DFT results

Calculations on a Co(Fe) center in L12 Fe₃Ga (site fraction 1/24) with PBEsol+DMFT yield a highest long-lived on-site d-electron moment in the paramagnetic (PM) phase of 1.708 μB and a largest equal-time local magnetic moment of any d shell of 2.280 μB.
Calculations on the (100) surface of ErNi2Ge2 [I4/mmm] (4.0 Å film) with PBEsol+DMFT yield a highest long-lived on-site d-electron moment in the paramagnetic (PM) phase of 0.058 μB, a largest equal-time local magnetic moment of any d shell of 0.989 μB and a mass enhancement m*/m of 1.148.
With PBEsol+DMFT, we obtain for Mo1 Nb1 O4 [I4̄m2, No. 119] a highest long-lived on-site d-electron moment in the paramagnetic (PM) phase of 0.249 μB and a largest equal-time local magnetic moment of any d shell of 1.675 μB.
Calculations on a Co(Fe) center in Fe1 Mn3 Si4 Y2 [P4̄m2, No. 115] (site fraction 1/4) with PBEsol+DMFT yield a highest long-lived on-site d-electron moment in the paramagnetic (PM) phase of 2.315 μB and a largest equal-time local magnetic moment of any d shell of 2.800 μB.